First-principles data

## Ni6In2SnSb (P-6m2, hexagonal), cobalt on the nickel site (next to 2 In, 6 Ni and 3 Sb), 1 in every 24 substituted
mBEEF results
remark: doubtful: it includes the strain energy of another functional's geometry
substitution energy: 0.50 eV